{"compound": "Ag9 Au1 In2", "space_group": "P4/mmm", "system": "under biaxial strain of -1.2% in the (100) plane", "method": "MACE-MPA-0 (machine-learned potential)", "energy relative to the unstrained cell [meV/atom]": 1.097, "mean in-plane stress, positive in tension [GPa]": -0.821}
{"compound": "InGaZnO4", "space_group": "R3m", "system": "-1% uniaxial strain along [11-20]", "method": "PET-OMat-S (machine-learned potential)", "energy relative to the unstrained cell [meV/atom]": 0.593, "uniaxial stress, positive in tension [GPa]": -1.552}